Compound & Space group & Case & Method & Result \\
\hline
Al$_2$Cu$_8$Si & C2/m, No. 12 & - & DFT (r2SCAN) & incompressibility 153 GPa \\
PbCsH$_3$ & R3m, No. 160 & - & DFT (r2SCAN) & magnetic moment per atom 0.0 μB per atom \\
(0001) LiAsP$_2$S$_6$ surface & R3, No. 146 & - & DFT (r2SCAN) & surface formation energy 0.0 J/m^2 \\
Ni$_8$LiO$_9$ & R$\bar{3}$, No. 148 & - & DFT (r2SCAN) & ΔE$_f$ -1.2 eV atom⁻¹ \\
HfMg$_4$N$_4$ & P$\bar{1}$, No. 2 & - & DFT (r2SCAN) & ΔE$_f$ -1.1 eV atom⁻¹ \\
CdCuTlS$_2$ & I$\bar{4}$m2, No. 119 & - & DFT (r2SCAN) & magnetic moment per atom 0.0 μB per atom \\
Si$_3$O$_6$S & Cmm2, No. 35 & - & r²SCAN+rVV10 & ΔE$_f$ -2.7 eV atom⁻¹ \\
PbGd2S4 & I-42d & (112) surface & DFT (r2SCAN) & surface formation energy 0.6 J/m^2 \\